Calculated properties

According to HSE06, AgCuHgGeTe4 [I-4] has a computed direct band gap of 0.28 eV, a theoretical density of 6.50 g/cm³ and an energy above the convex hull of competing phases of 5 meV/atom.
At the r2SCAN level, KTaO3 [Pnma] shows a magnetic moment per atom of 0.0 μB per atom.
According to a hydrogen-like model (on r2SCAN's band mass), selenium-site phosphorus in ordered BeTe0.75Se0.25 [P-4m2] (remark: a hydrogen-like estimate) has an acceptor ionization energy of 0.10 eV and a deepest defect energy level (above the VBM or below the CBM, whichever is closer) of 0.10 eV.
At the r2SCAN+rVV10 level, CuMg2GaSe4 [Pmn21] shows a theoretical density of 4.35 g/cm³, an energy above the convex hull of competing phases of 40 meV/atom and a crystal binding energy relative to isolated atoms of 3.68 eV/atom.
At the r2SCAN level, Co2InSn [Fm-3m] shows a theoretical density of 9.73 g/cm³, an energy above the convex hull of competing phases of 197 meV/atom, a crystal binding energy relative to isolated atoms of 3.58 eV/atom and a total DOS at the Fermi energy of 0.33 per eV per atom.
At the r2SCAN level, Ca8TaNb7O24(O2)4 [P1] shows a magnetic moment per atom of 0.0 μB per atom.
At the r2SCAN+rVV10 level, Ho6FeBi2 [P-62m] shows a theoretical density of 9.99 g/cm³ and a total DOS at the Fermi energy of 0.69 per eV per atom.
At the r2SCAN+rVV10 level, D88 Zr5Si3(10-12) surface shows a surface formation energy of 2.1 J m-2.